DFT results

## orthorhombic ScB$_{3}$N$_{4}$ in Amm2, no. 38, Imm2 ordered phase
HSE06 results
remark: doubtful: a label or description may not fit the structure that was computed
configurational energy (P$\bar{4}$3m ordering taken as zero): -224.7 meV per atom

## Au3NbTe4 in P-42m
vdW-DF2 results
remark: doubtful: it includes the strain energy of another functional's geometry
configurational energy (P$\bar{4}$3m ordering taken as zero): 71.33 meV per atom

## orthorhombic NaAu$_{3}$ZrTe$_{4}$ in Ima2, no. 46
vdW-DF3-opt2 results
configurational energy (P$\bar{4}$3m ordering taken as zero): 66.05 meV per atom

## orthorhombic ordered Hg$_{0.75}$Zn$_{0.25}$S in Amm2, no. 38, Imm2 ordered phase
HSE06 results
configurational energy (P$\bar{4}$3m ordering taken as zero): 10.09 meV per atom

## orthorhombic Au$_{3}$TaSe$_{4}$ in Imm2, no. 44
PBEsol results
configurational energy (P$\bar{4}$3m ordering taken as zero): 147.2 meV per atom

## orthorhombic ordered Hg$_{0.25}$Zn$_{0.75}$S in Amm2, no. 38, Ima2 ordered phase
r2SCAN results
configurational energy (P$\bar{4}$3m ordering taken as zero): 8.749 meV per atom

## orthorhombic NaAg$_{3}$HfS$_{4}$ in Imm2, no. 44
r2SCAN results
configurational energy (P$\bar{4}$3m ordering taken as zero): 46.32 meV per atom

## tetragonal Ag$_{3}$VSe$_{4}$ in P$\bar{4}$2m, no. 111
SevenNet-l3i5 (machine-learned potential) results
configurational energy (P$\bar{4}$3m ordering taken as zero): 66.72 meV per atom